## CaIrF6·2H2O (space group #14)
r²SCAN results
m_e* (DOS): 25 m₀
effective conduction band density of states (300 K): 3.2e+21 per cm³
gap to the next-higher conduction band in the same spin channel: 0.00 eV
effective mass (holes): 13 m₀
valence-band density-of-states effective mass: 9.1 m₀
effective density of states in the valence band at 300 K: 6.9e+20 per cm³

## CuAgAu4Zn2 (space group #166)
r²SCAN results
mean Cu Bader volume: 11.0 Å3
mean Ag Bader volume: 15.3 Å3
mean Au Bader volume: 19.4 Å3
mean Zn Bader volume: 11.4 Å3

## Na2Tl3RhF9 (space group #164)
HSE results
calculated band-gap energy: 0.78 eV

## K3Mn2O8 (space group #12)
r²SCAN+U results
electron occupation of the 3p subshell per potassium atom: 6.0
band center ε_3p − E_F of occupied K states: -12.56 eV
electron occupation of the 3d subshell per manganese atom: 4.7
band center ε_3d − E_F of occupied Mn states: -5.73 eV
electron occupation of the 2p subshell per oxygen atom: 4.7
band center ε_2p − E_F of occupied O states: -3.67 eV

## La2(CN2)3 (space group C2/m)
r²SCAN shifted to the HSE06 gap results
E_onset (direct absorption, α = 1/μm): 3.84 eV
calculated onset–gap separation (E_onset − E_gap): 0.04 eV
E_onset (direct absorption, α = 10/μm): 4.69 eV
589 nm absorption coefficient due to k-conserving transitions: 0.00 per μm
ideal PCE at 0.5 μm absorber thickness (direct transitions only): 0.2 %

## ilmenite-type NaMnCl3
r²SCAN+U results
mean Na Bader volume: 9.4 Å3
mean Mn Bader volume: 11.5 Å3
mean Cl Bader volume: 31.8 Å3

## C2HCuN4O2 (space group #19)
r²SCAN+rVV10 results
size of the H NMR quadrupolar coupling C_Q: 0.200 MHz
H NQR frequency ν_NQR (highest line): 0.154 MHz

## SrPt2Si (space group P6222)
r²SCAN results
ε_2^inter(3 eV): 13
ε_2^inter(5 eV): 6.0